Computed values

Al on Zn's site next to Cu on Zn's site in wurtzite ZnO (P63mc) (charge +1, spin 1/2, about Cs symmetry, nucleus: Al with 4 O at 1.77 to 1.79 Å, part of the defect, 3.28 Å from the atom with the most spin) was studied in r2SCAN on HSE06 geometries (remark: the isotropic part lacks core polarization), where its isotropic ²⁷Al HFCC equals -0.81 MHz and its ²⁷Al dipolar hyperfine coupling b (A_∥ = a_iso + 2b) equals 0.52 MHz.
Within PBEsol (partly with r2SCAN force constants) + T-matrix, interstitial Cr in zinc-blende GaAs (F-43m) (charge +1, 5 unpaired electrons) (remark: not checked against measurements; the defect's scattering is probably a little low; a charged defect's resonance can depend on the cell's size; leaves out scattering by the defect's spin or reorientation) is found to have a lowest-lying phonon scattering resonance frequency, phase-shift derived, sharp or broad of 3.2 THz.
Co on Ti's site in anatase TiO2 (I41/amd) (net spin 4 μB at charge -1 and 3 μB at charge -2) was studied in r2SCAN (remark: such values missed their lab check), where its relaxation energy in charge state -1, from the equilibrium geometry of charge state -2 equals 0.67 eV, its HR factor, q = -1, starting at the q = -2 geometry equals 11, its energy of the effective phonon mode at charge -1, 1D configuration coordinate for the -1/-2 transition equals 49 meV, its relaxation energy in charge state -2, from the equilibrium geometry of charge state -1 equals 0.63 eV, its HR factor, q = -2, starting at the q = -1 geometry equals 11 and its energy of the effective phonon mode at charge -2, 1D configuration coordinate for the -1/-2 transition equals 45 meV.
Within HSE06, a pair made of substitutional cadmium on the gallium site and an interstitial lithium atom in wurtzite GaN (charge +1, spin 1/2, about Cs symmetry, nucleus: Li with 3 N at 1.97 Å, 5 Ga at 2.34 to 2.41 Å and 1 Cd at 2.40 Å, part of the defect, 3.95 Å from the atom with the most spin) is found to have an isotropic hyperfine constant a(⁷Li) of -0.26 MHz, a lithium-7 axial hyperfine parameter (A∥ − a_iso)/2 of 0.27 MHz, a C_Q(⁷Li) of -0.22 MHz, a η_Q of 0.15 and a local spin population from Voronoi analysis of 0.000 electrons.